{"compound": "CH3/Si(111) at 1 ML coverage (one CH3 on every topmost Si)", "system": "etch step (*Si)3Si(CH3) + HF(g) + HF(g) → (*Si)2SiF(CH3) + *SiH + HF(g) (HF breaking the Si-Si back bond, with a second HF as the proton's relay), 1.15 nm² cell", "method": "r2SCAN+rVV10", "remark": "this method missed its lab check on barriers", "E(TS) − E(adsorbed reactants) [eV]": 1.76, "energy of the transition state with respect to the infinitely separated reactants [eV]": 1.22, "reverse barrier from the adsorbed products [eV]": 1.49, "overall reaction barrier, taken as the greatest climb from any state to a later one on the energy profile including desorption [eV]": 1.76}
{"compound": "amorphous SiO2 with 4.1 OH per nm², carrying the product of O-H* + Mo(cht)(CO)3 → O-Mo(CO)3(cht·H)*", "system": "reaction Mo(CO)3(cht·H)* + H2 → Mo(CO)2(cht·H)(H2)* + CO, 1.45 nm² cell", "method": "rev-vdW-DF2//r2SCAN+rVV10", "remark": "not checked against measurements; from a constrained structure, not a true saddle; one patch of a glass that a learned potential made; the slab has a lower form", "E_TS − E_IS, with the adsorbed state as initial state (IS) [eV]": 1.21, "energy of the transition state with respect to the separated reactants [eV]": 1.07}